H-transfer step from adsorbed BH2F to the W(110) surface, BH2F* → BHF* + H* by rev-vdW-DF2 (remark: not checked against measurements) => reaction energy (each species adsorbed separately) -0.38 eV
the reaction cyclo[C(C)CHCHCHCH]* + O* → cyclo[C(C)CCHCHCH]* + OH* on Ir(111) by RPBE//rev-vdW-DF2 (remark: not checked against measurements) => reaction energy (each species adsorbed separately) 0.37 eV
clean Rh(111), reaction HfCl4 → HfCl3* + Cl*, A = 0.99 nm² per cell by rev-vdW-DF2//r2SCAN+rVV10 (remark: not checked against measurements; its electronic state is in doubt; r2SCAN+rVV10's magnetism here may be an artefact) => reaction energy (from the separated reactants to the adsorbed products) -2.04 eV
(CH3)3CNH* + O* → (CH3)3CN* + OH* on Mo(110) by RPBE//rev-vdW-DF2 (remark: not checked against measurements) => reaction energy (each species adsorbed separately) 0.06 eV
reaction AlCpCl2* → AlCl2* + (Cp)* on Al-terminated Al3Ta(110) by optB88-vdW//rev-vdW-DF2 (remark: this method puts whole depositions too far uphill) => reaction energy (each species adsorbed separately) 0.48 eV
the reaction Mo(OH)* → Mo* + OH* on Mo/N-terminated β-Mo2N(001) by RPBE//rev-vdW-DF2 (remark: this method puts whole depositions too far uphill) => reaction energy (each species adsorbed separately) 0.99 eV
Si(100)-(2×1):Cl with one Cl per dimer atom, reaction PH2(tBu) → PH(tBu)* + H* (opening one of the surface's Si-Si bonds; PH2(tBu) = (tert-butyl)phosphine), A = 1.18 nm² per cell by ωB97M-V//r2SCAN+rVV10 (remark: not checked against measurements) => reaction energy (from the separated reactants to the adsorbed products) 0.24 eV
pristine TiN(100), reaction MoOCl4 → MoOCl3* + Cl* at a full inhibitor layer of butanethiol (bound by BuSH → C4H9S* + ½ H2; 5.6 per nm²), less one molecule per cell,, A = 1.78 nm² per cell by optB88-vdW//r2SCAN+rVV10 (remark: not checked against measurements; other bonds change too; the inhibitors move aside, over an unknown barrier; the reference layer relaxed to a lower form) => reaction energy (from the separated reactants to the adsorbed products) -1.74 eV